DFT results

Within r²SCAN+SOC, holes in SrCa3Si2 (space group Pmc21) (remark: The undoped crystal's own electrons and holes change the coefficient by 10 μV/K or more up to 10¹⁸ per cm³ at 600 K and up to 10¹⁹ at 900 K, and the second set's often at heavier doping and lower temperature too. Those values, of which some even have their sign reversed, hang on the gap, and on giving electrons and holes the same relaxation time. r2SCAN usually makes a gap too narrow. HSE06 gives these bands a gap of 0.81 eV) is found to have a maximum S²σ/τ at room temperature for abs(S) ≥ 100 μV/K of 7.5 ×10¹⁰ W/(m K² s). Within r²SCAN+rVV10, Rb₈I₃Cl₄ (space group C2/m, no. 12) is found to have an energy above hull (E_hull) of 61 meV/atom, an E_coh of 2.92 eV per atom, a crystallographic density Dx of 2.99 g/cm3 and a DFT+SOC formation energy of -1.834 eV per atom. Al on Si's site in rhombohedral Ca3SiO5 (space group R3m) (site 3a at 0 0 0.66, in the growth that favours it most) was studied in r²SCAN with HSE06 band edges (remark: further charges may be stable; The perfect crystal gains by a distortion that a defect or a carrier set off in another calculation, so it is probably unstable at 0 K, and these numbers are for the undistorted form), where its formation energy for EF in the middle of the band gap equals -0.47 eV. Eu(SH)Br (space group P6₃mc, no. 186) was studied in r²SCAN+SOC, where its Eu orbital magnetic moment (spin quantization axis along c) equals -0.012 Bohr magnetons and its Eu orbital magnetic moment (spin quantization axis along a) equals -0.012 Bohr magnetons. Within r²SCAN with HSE06 band edges, La_{Ba} in barium strontium oxide BaSr₃O₄ (space group Cmmm, no. 65) (optimal growth conditions for forming the defect) (remark: further charges may be stable) is found to have an E_f(q = +1, EF = E_VBM) of -3.73 eV and an E_f(q = 0, EF = E_VBM) of 0.43 eV. the strontium magnesium ruthenium oxide Sr₂MgRuO₆ (space group Fm-3m, no. 225) was studied in HSE, where its theoretical band gap equals 0.41 eV. Ge on Sn's site in Ag2SnGeS4 (space group Pmn21) was studied in HSE, where its trap level Et − Ev (0/2-) equals 1.87 eV and its trap depth Ec − Et (0/2-) equals 0.32 eV. Within r²SCAN, CaNbSi2O7 (space group C2) is found to have an rms vibrational amplitude of Si in the a direction at 298 K of 0.061 Å, a r.m.s. amplitude of vibration of silicon parallel to the b axis at 298 K of 0.066 Å, an rms vibrational amplitude of silicon in the c direction at 298 K of 0.063 Å, an rms vibrational amplitude of O in the a direction at 298 K of 0.085 Å, a r.m.s. amplitude of vibration of oxygen parallel to the b axis at 298 K of 0.085 Å and an rms vibrational amplitude of oxygen in the c direction at 298 K of 0.089 Å. Ag2HgGeTeS3 (space group Cm) was studied in r²SCAN+rVV10, where its rms vibrational amplitude of S in the a direction at 298 K equals 0.136 Å, its r.m.s. amplitude of vibration of sulfur parallel to the b axis at 298 K equals 0.142 Å and its rms vibrational amplitude of sulfur in the c direction at 298 K equals 0.130 Å. CaAu2O4 (space group I41/a) was studied in r²SCAN, where its magnitude of the Au quadrupole coupling constant equals 140 MHz and its highest Au NQR frequency equals 79.4 MHz. Within r²SCAN+SOC, Sc₂HfFe₉ intermetallic (space group R-3m, no. 166) is found to have a Hf orbital magnetic moment (spin quantization axis along c) of -0.047 Bohr magnetons and a Hf orbital magnetic moment (spin quantization axis along a) of -0.054 Bohr magnetons. Fe₃Rh intermetallic (space group P4/mmm, no. 123) was studied in r²SCAN+SOC, where its magnetocrystalline anisotropy constant equals -0.049 MJ/m³ and its magnetocrystalline anisotropy energy equals -0.0052 meV per magnetic atom. Within r²SCAN with HSE06 band edges, Nb on Ga's site in GaNbO4 (space group C2/m) (remark: further charges may be stable) is found to have a trap level Et − Ev (2+/+) of 3.89 eV, a trap depth Ec − Et (2+/+) of 1.23 eV, a trap level Et − Ev (+/0) of 4.33 eV, a trap depth Ec − Et (+/0) of 0.79 eV, a trap level Et − Ev (0/-) of 4.74 eV and a trap depth Ec − Et (0/-) of 0.38 eV. The 197Au Mössbauer spectrum of Mg4Pd2CuAu (space group R-3m) was studied in r²SCAN, where its quadrupolar splitting for Au equals -0.10 mm/s, its zz component of the Au electric-field-gradient tensor in its principal axis system equals -0.94 ×10²¹ V/m² and its η of the EFG at Au equals 0.00. Within r²SCAN, MgIrGa intermetallic (space group I4mm, no. 107) is found to have a zz component of the Ir electric-field-gradient tensor in its principal axis system of -15.7 ×10²¹ V/m² and a η of the EFG at Ir of 0.00. Within r²SCAN+U, double perovskite Sr₂CoNbO₆ (space group Fm-3m, no. 225) (600 K) is found to have a median heat-carrier MFP of 2.3 nm, a median speed of heat-carrying phonons of 3.6 km s⁻¹ and a median heat-carrier lifetime of 0.66 ps. BaMo2O5(SeO3)2 (space group Cmc21) (at 300 K) was studied in r²SCAN, where its lattice thermal conductivity κL in the a direction equals 1.4 W/(m·K), its lattice thermal conductivity along the b axis equals 1.0 W/(m·K) and its κL along c equals 1.1 W/(m·K). the magnesium iridium boride MgIr₄B₄ (space group P4₂/n, no. 86) was studied in r²SCAN, where its zz component of the Ir electric-field-gradient tensor in its principal axis system equals 17.7 ×10²¹ V/m² and its η of the EFG at Ir equals 0.33. Within r²SCAN with HSE06 band edges, Ni on Ba's site in rhombohedral BaTiO3 (space group R3m) is found to have an E_ZPL (hole capture, initial charge 0) of 2.01 eV. Within r²SCAN, Ba₃Pd₇Au₂ intermetallic (space group R-3m, no. 166) is found to have a zz component of the Au electric-field-gradient tensor in its principal axis system of -28.4 ×10²¹ V/m², a η of the EFG at Au of 0.00, a magnitude of the Au quadrupole coupling constant of 375 MHz and a highest Au NQR frequency of 188 MHz. Nb6PdAu (space group Pm-3) was studied in r²SCAN, where its lowest plasmon excitation energy equals 16.31 eV. Mg_{Cu} in lanthanum copper hafnium nitride LaCuHf₂N₄ (space group Cmcm, no. 63) (in equilibrium with the host's decomposition products) was studied in r²SCAN with HSE06 band edges (remark: further charges may be stable), where its E_f(q = +1, EF = E_VBM) equals 0.01 eV. Within r²SCAN+SOC, Nb₃V intermetallic (space group Fm-3m, no. 225) is found to have a magnetocrystalline anisotropy constant of -0.13 MJ/m³ and a magnetocrystalline anisotropy energy of -0.058 meV per magnetic atom. Within r²SCAN+rVV10 shifted to the HSE06 gap, C₁₈H₁₆O₄S₂ (space group P-1, no. 2) is found to have a direct absorption coefficient at 589 nm of 1.7 per μm.